- Y$_{2}$HfRh$_{2}$ in P4/mbm: r²SCAN minimum hafnium–rhodium bond distance d$_{min}$ 2.72 Å, minimum yttrium–rhodium bond distance d$_{min}$ 2.88 Å
- CaNiGe$_{2}$O$_{6}$ in C2/c: r2SCAN+U minimum germanium–oxygen bond distance d$_{min}$ 1.72 Å, minimum nickel–oxygen bond distance d$_{min}$ 2.07 Å, minimum calcium–oxygen bond distance d$_{min}$ 2.36 Å
- K$_{2}$LiInP$_{2}$ in Cmce: r²SCAN minimum indium–phosphorus bond distance d$_{min}$ 2.62 Å, minimum lithium–phosphorus bond distance d$_{min}$ 2.69 Å, minimum potassium–phosphorus bond distance d$_{min}$ 3.32 Å
- Y$_{2}$Pd$_{5}$Pt$_{5}$ in Pmmm: r²SCAN minimum palladium–platinum bond distance d$_{min}$ 2.63 Å, nearest-neighbour Pt–Pt distance 2.63 Å, minimum yttrium–palladium bond distance d$_{min}$ 3.02 Å
- TlNbCl$_{6}$ in C2/c: r2SCAN+rVV10 minimum niobium–chlorine bond distance d$_{min}$ 2.36 Å, minimum thallium–chlorine bond distance d$_{min}$ 3.43 Å
- Tl$_{2}$CdSnBr$_{6}$ in R3: r2SCAN+rVV10 minimum cadmium–bromine bond distance d$_{min}$ 2.74 Å, minimum tin–bromine bond distance d$_{min}$ 2.91 Å, minimum thallium–bromine bond distance d$_{min}$ 3.29 Å
- Zr$_{4}$Nb$_{3}$ in P2$_{1}$/m: r²SCAN nearest-neighbour Nb–Nb distance 2.69 Å, minimum zirconium–niobium bond distance d$_{min}$ 2.91 Å, nearest-neighbour Zr–Zr distance 2.92 Å
- Li$_{6}$Ce$_{2}$UN$_{6}$ in P$\bar{3}$1m: r²SCAN minimum lithium–nitrogen bond distance d$_{min}$ 2.05 Å, minimum uranium–nitrogen bond distance d$_{min}$ 2.29 Å, minimum cerium–nitrogen bond distance d$_{min}$ 2.46 Å
- Ce2NpZrN6 in P21/c: r²SCAN minimum neptunium–nitrogen bond distance d$_{min}$ 2.09 Å, minimum zirconium–nitrogen bond distance d$_{min}$ 2.18 Å, minimum cerium–nitrogen bond distance d$_{min}$ 2.27 Å
- Hf$_{3}$Pt$_{12}$Al in P4/mmm: r²SCAN minimum platinum–aluminum bond distance d$_{min}$ 2.77 Å, nearest-neighbour Pt–Pt distance 2.77 Å, minimum hafnium–platinum bond distance d$_{min}$ 2.80 Å
- TaNb4Mo5 in P4/mmm: r²SCAN minimum niobium–molybdenum bond distance d$_{min}$ 2.78 Å, minimum tantalum–molybdenum bond distance d$_{min}$ 2.79 Å
- TlInICl in R3m: r2SCAN+rVV10 minimum indium–chlorine bond distance d$_{min}$ 3.17 Å, minimum thallium–chlorine bond distance d$_{min}$ 3.21 Å, minimum indium–iodine bond distance d$_{min}$ 3.41 Å
- CrMn$_{2}$Ru$_{5}$ in Cm: r²SCAN minimum chromium–ruthenium bond distance d$_{min}$ 2.59 Å, nearest-neighbour Ru–Ru distance 2.62 Å, minimum manganese–ruthenium bond distance d$_{min}$ 2.64 Å
- NaTeO$_{2}$Br in P2$_{1}$/m: r²SCAN minimum tellurium–oxygen bond distance d$_{min}$ 1.82 Å, minimum sodium–oxygen bond distance d$_{min}$ 2.40 Å, minimum sodium–bromine bond distance d$_{min}$ 2.96 Å
- CeRhGe in Pnma: r²SCAN minimum rhodium–germanium bond distance d$_{min}$ 2.58 Å, minimum cerium–rhodium bond distance d$_{min}$ 2.80 Å
- MgPtAu$_{2}$ in I$\bar{4}$m2: r²SCAN minimum magnesium–gold bond distance d$_{min}$ 2.86 Å, minimum platinum–gold bond distance d$_{min}$ 2.86 Å